Calculations on a nearest-neighbor Al_Si–In_Si pair in c-Si (charge -1, spin 1/2, about C3v symmetry, nucleus: Si with 3 Si at 2.33 to 2.34 Å and 1 In at 2.52 Å, 4.17 Å from the atom with the most spin, mean of 3 alike) with r2SCAN on HSE06 geometries yield a ∫(ρ↑ − ρ↓) dV over the atom's Voronoi cell of 0.032 electrons.